| formula | symmetry | functional | refractive index in the long-wavelength limit | electronic part of the relative permittivity (ε_el) | index of refraction at 589 nm | optical birefringence (λ → ∞) | optical anisotropy Δn (589 nm) | E_onset (direct absorption, α = 1/μm) [eV] |
|---|---|---|---|---|---|---|---|---|
| KSrSb | P4/nmm | r2SCAN+rVV10 shifted to the HSE06 gap | 2.45 | 6.00 | 3.07 | 0.038 | 0.014 | 2.00 |
| CuNdOTe | P4/nmm, No. 129 | r2SCAN shifted to the HSE06 gap | 2.76 | 7.64 | 3.01 | 0.069 | 0.102 | 2.83 |
| Tl2GeBrCl3 | I4mm | r2SCAN+rVV10 shifted to the HSE06 gap | 2.33 | 5.45 | 2.68 | 0.076 | 0.377 | 1.95 |
| InSSeY | P-6m2, No. 187 | r2SCAN+rVV10 shifted to the HSE06 gap | 2.83 | 8.02 | 3.19 | 0.135 | 0.169 | 2.49 |